We ran GGA-PBEsol on Pb2HfZrO6 (P4/mmm) and found that its formation energy is -2.6 eV per atom.